{"formula": "encounter complex of MoI4 and SiF2 preceding the gas-phase insertion that yields Mo(SiF2I)I3", "case": "on the triplet surface", "xc": "r²SCAN-D4//ωB97X-D3(BJ)", "remark": "not checked against measurements", "enthalpy at 298 K relative to the separated reactants [kJ/mol]": -16.3}
{"formula": "(0001) face of β-Si3N4 bearing 6.0 NH2 and 6.0 NH per 100 Å²", "case": "reaction N-H* + InEt3 → N-InEt2* + C2H6 (first ligand exchange), in-plane supercell area of 1.50 nm²", "xc": "HSE06-D3(BJ)//r²SCAN+rVV10", "remark": "r2SCAN+rVV10 missed its lab check on barriers", "activation barrier (from the adsorbed state) [eV]": 1.36, "transition-state energy (relative to the separated reactants) [eV]": 0.04, "reverse barrier (from the adsorbed products) [eV]": 1.39, "overall barrier (largest rise from any state to a later one, desorption included) [eV]": 1.36}
{"formula": "transition state for diffusion of H into the Si-terminated MnP-type RhSi(011) surface", "case": "axes b < a < c, the most weakly bound atom of an adsorbed layer of 10.1 H atoms/nm² (8 per cell), with the others left on the surface, between its most stable site up to 2.15 Å deep and that 2.15 to 4.3 Å deep", "xc": "rev-vdW-DF2", "vibrational frequency of H in the fixed host (lower of two modes across the path) [cm⁻¹]": 521, "vibrational frequency of H in the fixed host (higher of two modes across the path) [cm⁻¹]": 1704}
{"formula": "Ru2Al3", "sg": "I4/mmm", "case": "V migration by the vacancy mechanism, on Al's site, paired with a vacancy of Al", "xc": "DFT-r2SCAN", "Bader charge of V (at the transition state) [e]": 0.88, "magnetic moment of V (at the transition state) [μB]": 0.94, "relaxation volume (at the transition state) [Å³]": -7.1, "shortest V-Ru distance (at the transition state) [Å]": 2.39, "shortest V-Al distance (at the transition state) [Å]": 2.60}
{"formula": "lanthanum–scandium co-doped tetragonal ZrO2 (P42/nmc), on 6.25% and 6.25% of cation sites respectively, with 3.12% of O sites vacant as compensation", "case": "fully relaxed Zr28La2Sc2O62 supercell, one special quasi-random structure", "xc": "HSE06 on r²SCAN+rVV10 geometries", "remark": "the same calculation in r2SCAN+rVV10 missed its lab check; a more distorted form of the stress-free polar phase is lower; the tetragonal cell is distorted, and is tetragonal only on average", "energy relative to the polar Pca21 phase [meV per formula unit]": -18.9}
{"formula": "amorphous Si2N2O with 1.7 NH2, 3.4 OH and 3.4 NH per nm²", "case": "surface N atom (bonded to 2 Si, and to O of the adsorbate; 3.4 Å below the adsorbate-free surface's top heavy atom) beside reacted O2 (split into O (on N) and O (on Si)), coverage 0.85 per nm²", "xc": "HSE06 ΔSCF on r²SCAN+rVV10 geometries", "remark": "its lab check passed, but had no case like this; one small patch, and a learned potential made the glass; the surface is metastable, as it has a lower form; other products may be lower; less sure, as electrons probably drifted into a level that the hole pulls down", "core-level N 1s binding energy (from the vacuum level of the adsorbate-free surface, calibrated to one measured line) [eV]": 404.35, "core-level N 1s binding-energy shift (relative to the substrate's own line) [eV]": 2.09}
{"formula": "monoclinic HfO2", "sg": "P21/c", "case": "Ba on Hf's site next to Ba on Hf's site, charge -1, spin 1/2, about C1 symmetry, nucleus: Ba with 9 O at 2.35 to 3.32 Å, part of the defect, 2.57 Å from the atom with the most spin", "xc": "DD-PBE0 on HSE06 geometries", "remark": "this charge is never the stable one; the isotropic part lacks core polarization", "isotropic ¹³⁷Ba hyperfine coupling a [MHz]": -9.20, "axial ¹³⁷Ba hyperfine coupling b (A∥ = a + 2b) [MHz]": 0.19}
{"formula": "OH-terminated α-cristobalite SiO2(101) with 4.9 single Si-OH groups per nm²", "case": "loss peak (mostly the bend of OH bonded to La and Si) in the infrared difference spectrum (after less before, reacting groups only, field normal to the surface, 20 cm-1 line width) of the step La-O-H* + Hf(NMe2)4 → La-O-Hf(NMe2)3* + HNMe2 (earlier: LaCp3 binds at O-H and loses Cp as CpH, then H2O replaces the grafted group's Cp with OH, releasing CpH (twice)), in-plane cell area of 1.6 nm²", "xc": "r²SCAN+rVV10", "remark": "such values missed their lab check in r2SCAN+rVV10; other bonds also changed, which the equation doesn't show; the product may have lower forms", "harmonic wavenumber [cm-1]": 1142}
{"formula": "RuO4* → RuO3* + O* on Ru/Si-terminated RuSi(110) (CsCl-type) with 12.3 O per nm² already adsorbed", "case": "in-plane cell area 0.97 nm²", "xc": "harmonic transition-state theory on r²SCAN+rVV10//rev-vdW-DF2", "remark": "the same calculation in rev-vdW-DF2 missed its lab check on clean surfaces' barriers; the surface itself rearranges; the layer rearranges into a higher form than its reference, and a lower one may exist; an adsorbed state may be short-lived; the layer has a lower arrangement that the search missed; the barrier may be too high, as the path starts above the reactants' lowest state; the search may have missed a lower arrangement of the layer; may include a further rebuilding of the surface; an earlier saddle may be higher; may be too fast, as any rise to the separated fragments isn't counted", "log10 of the forward rate constant in s⁻¹ (200 °C)": 3.8, "log10 of the forward rate constant in s⁻¹ (300 °C)": 5.4, "log10 of the forward rate constant in s⁻¹ (400 °C)": 6.5}
{"formula": "wurtzite aluminum nitride", "sg": "P63mc", "case": "Zr–Ga defect pair (Zr_Al–Ga_Al), charge 0, spin 1/2, about Cs symmetry, nucleus: N with 3 Al at 1.85 to 1.87 Å and 1 Zr at 2.14 Å, 2.14 Å from the atom with the most spin", "xc": "DD-PBE0 on HSE06 geometries", "isotropic ¹⁴N hyperfine coupling a [MHz]": -0.28, "axial ¹⁴N hyperfine coupling b (A∥ = a + 2b) [MHz]": 1.97, "net spin on the atom (in its Voronoi cell) [electrons]": 0.052}
{"formula": "O vacancy near the interface of Hf0.5Zr0.5O2 on SiO2 on Si(001)", "case": "0.6 Å into the amorphous SiO2 from interface 2, the first interface of SiO2 with Hf0.5Zr0.5O2, at a site bonded to 2 Si, Fermi level at the VBM of Si, against O2 molecules", "xc": "HISS", "remark": "one site in one model; the carrier is trapped on other atoms nearby; not converged with the cell's size; not checked against measurements", "formation energy (charge +1) [eV]": 7.35}
{"formula": "zinc-blende gallium phosphide", "sg": "F-43m", "case": "interstitial Zn diffusion, path: the lowest for long-range travel, charge 0", "xc": "DFT-HSE06", "remark": "not checked against measurements", "migration barrier [eV]": 1.17}
{"formula": "layered hexagonal (held flat) ZnO with Mn on 25% of the cation sites", "case": "stress-free, one quasi-random Zn36Mn12O48 cell", "xc": "DFT (LDA)", "remark": "not checked against measurements; an electronic state is unsure; a structure has almost no gap, so the k-mesh may be too coarse; sensitive to the k-mesh or electronic state", "energy relative to the wurtzite phase [meV per formula unit]": 99.3}
{"formula": "gaseous Ni(tmeda)(C2H5)Cl", "case": "tmeda: tetramethylethylenediamine", "xc": "ωB97X-D3(BJ)", "remark": "a ground state's spin is unsure", "dipole moment [D]": 7.34}
{"formula": "amorphous In-Ga-Zn oxide (In:Ga:Zn = 2:3:1)", "case": "O atom (bonded to 2 In and 1 Ga; 2.70 Å from the defect) at an O vacancy with one H 5.5 Å away (charge +1; as H on metal; the missing O was bonded to 1 In and 2 Ga; the metals nearest to the vacant site are Ga at 1.8 Å, Ga at 2.1 Å, In at 2.3 Å, Ga at 2.8 Å and Ga at 3.3 Å)", "xc": "DFT-r2SCAN", "remark": "not checked against measurements; a learned potential made the glass; without the cell's charged background, about 0.2 eV higher per unit of positive charge; with the core hole its sign may differ", "initial-state O 1s binding-energy shift (relative to its element's mean in the defect-free film) [eV]": 0.09, "initial-state O 1s binding-energy shift (relative to the same atom without the defect) [eV]": 0.00}
{"formula": "amorphous InGaZnO4 (bare surface)", "case": "one impact of a neutral 25 eV Ar atom, θ = 0° from the surface normal, impact parameter b = 1.57 Å (Ga, depth 1.9 Å) and 1.76 Å (O, depth 2.2 Å), T_slab = 0 K, depth = 0 at the topmost host atom, negative above", "xc": "r²SCAN molecular dynamics", "remark": "one trajectory, not a mean; a learned potential made the glass", "gain in potential energy (at 31.7 fs) [eV]": 5.13, "gain in potential energy (at 38.5 fs) [eV]": 4.11, "gain in potential energy (at 60.5 fs) [eV]": 9.21, "gain in potential energy (at 100.4 fs) [eV]": 12.04, "gain in potential energy (at 155.4 fs) [eV]": 14.21, "gain in potential energy (at 255.9 fs) [eV]": 12.03}
{"formula": "aqueous conversion of [Bi(C3H4N2)2(H2O)6]³⁺ (dodecahedral, singlet, ligand bound by 2 ring N, protonated at ring N ×2) to [Bi(C3H4N2)2(H2O)5]³⁺ (pentagonal bipyramidal, singlet, ligand bound by 2 ring N, protonated at ring N ×2)", "case": "balanced by liquid water; ligand, in any protonation state: imidazole", "xc": "r²SCAN-D4/SMD//B3LYP-D4 with no outer waters", "remark": "not checked against measurements", "standard Gibbs energy change at 25 °C [kJ/mol]": -1.6}
{"formula": "complex of one oxygen vacancy and 2 fluorine atoms near the a-Al2O3/a-SiO2 interface", "case": "distance from interface 1 into the amorphous SiO2: 1.7 Å", "xc": "DFT-r2SCAN", "remark": "one site in one model; includes a wider rearrangement of the stack; not checked against measurements", "binding energy (positive if bound) relative to 2 free F atoms (charge +1 before and after) [eV]": 9.95, "binding energy (positive if bound) relative to 2 free F atoms (charge 0 before and after) [eV]": 11.33, "binding energy (positive if bound) relative to 2 free F atoms (Fermi level at the VBM of amorphous Al2O3) [eV]": 7.85, "binding energy (positive if bound) relative to 2 free F atoms (Fermi level at mid-gap of amorphous Al2O3) [eV]": 11.33, "binding energy (positive if bound) relative to 2 free F atoms (Fermi level at the CBM of amorphous Al2O3) [eV]": 11.33}
{"formula": "isolated B atom on a single WSe2 layer", "xc": "HSE06//r²SCAN+rVV10", "remark": "the same calculation in r2SCAN+rVV10 missed its lab check on barriers; the adatom is metastable, as it's lower once it enters or rearranges the surface; it may sink or react before it hops", "hopping diffusion barrier in the easiest direction [eV]": 1.482}
{"formula": "Hf0.5Zr0.5O2 (polar orthorhombic, Pca2_1) co-doped with Al on 3.12% and Sc on 3.12% of cation sites, with charge-compensating vacancies on 1.56% of the O sublattice", "case": "cell relaxed to zero stress, single Hf15Zr15AlScO63 SQS, all units switched together through Pbcm, oxygen penetrating the cation planes", "xc": "HSE06 on r²SCAN+rVV10 geometries", "theoretical band gap (at the transition state) [eV]": 5.13}
{"formula": "AlH3* + CuCl* -> AlH3Cl* + Cu* on Al/Cu-terminated η2 CuAl (001) (lattice parameters b < c < a)", "xc": "r²SCAN+rVV10//rev-vdW-DF2", "remark": "this method puts whole depositions too far uphill", "reaction energy (each species adsorbed separately) [eV]": 0.15}
{"formula": "monoclinic zirconia", "case": "Y–Ta defect pair (Y_Zr–Ta_Zr), charge +1, spin 1/2, about C1 symmetry, nucleus: O with 3 Zr at 2.06 to 2.16 Å, 2.69 Å from the atom with the most spin", "xc": "r²SCAN on HSE06 geometries", "remark": "in a test radical the isotropic part was over 25% off the all-electron value", "isotropic ¹⁷O hyperfine coupling a [MHz]": -5.52, "axial ¹⁷O hyperfine coupling b (A∥ = a + 2b) [MHz]": -7.53}
{"formula": "hexagonal lanthanum oxide", "sg": "P-3m1", "case": "Ge–Ge defect pair (Ge_La–Ge_La), global-minimum configuration found for each charge state", "xc": "DD-r²SCAN", "remark": "not checked against measurements", "relaxation volume (charge 0) [Å³]": -5.8, "slope of the formation energy with tensile biaxial strain in the (001) plane (charge 0) [meV/%]": 340, "slope of the formation energy with tensile strain under uniaxial stress along [100] (charge 0, minimum over orientations) [meV/%]": 37, "slope of the formation energy with tensile strain under uniaxial stress along [100] (charge 0, maximum over orientations) [meV/%]": 80}
{"formula": "amorphous Nb2O5", "case": "reaction Nb-O + CH3OH → Nb-OCH3 + H-O of one molecule with one Nb-O bond, at one 1.83 Å bond picked as typical, with the attacked Nb bonded to 5 O, and the leaving O to 2 Nb at an angle of 136° to the bond", "xc": "rev-vdW-DF2 on r²SCAN+rVV10 geometries", "remark": "not checked against measurements; a learned potential made the glass; other bonds change too; the search is unsure in glasses with a metal; includes a lasting rearrangement of the glass", "energy of the molecule beside the bond before it reacts (relative to the free gas and the empty glass) [eV]": -0.29}